Ho2NiB4O10 (P21/c) was studied in r2SCAN+U, where its mean Ho on-site force constant equals 264 N/m, its mean Ni on-site force constant equals 246 N/m, its mean B on-site force constant equals 476 N/m and its mean O on-site force constant equals 348 N/m.
Zn2Si2As3P (C2) was studied in DFT (r2SCAN), where its mean Zn on-site force constant equals 111 N/m, its mean Si on-site force constant equals 220 N/m, its mean As on-site force constant equals 188 N/m and its mean P on-site force constant equals 199 N/m.
Sr2Fe3O3S2 (Pbam) was studied in DFT (r2SCAN), where its mean Sr on-site force constant equals 101 N/m, its mean Fe on-site force constant equals 127 N/m, its mean O on-site force constant equals 142 N/m and its mean S on-site force constant equals 94 N/m.
TlGdS2 (R-3m) was studied in r2SCAN+rVV10, where its mean Tl on-site force constant equals 26 N/m, its mean Gd on-site force constant equals 131 N/m and its mean S on-site force constant equals 86 N/m.
Cu2CdGeSe2S2 (Fmm2) was studied in DFT (r2SCAN), where its mean Cu on-site force constant equals 60 N/m, its mean Cd on-site force constant equals 86 N/m, its mean Ge on-site force constant equals 206 N/m, its mean Se on-site force constant equals 138 N/m and its mean S on-site force constant equals 141 N/m.
LiSmP4O12 (C2/c) was studied in DFT (r2SCAN), where its mean Li on-site force constant equals 69 N/m, its mean Sm on-site force constant equals 215 N/m, its mean P on-site force constant equals 1042 N/m and its mean O on-site force constant equals 393 N/m.
NaInTe2 (I4/mcm) was studied in r2SCAN+rVV10, where its mean Na on-site force constant equals 11 N/m, its mean In on-site force constant equals 113 N/m and its mean Te on-site force constant equals 79 N/m.
AlAsO4 (Cmmm) was studied in DFT (r2SCAN), where its mean Al on-site force constant equals 331 N/m, its mean As on-site force constant equals 588 N/m and its mean O on-site force constant equals 316 N/m.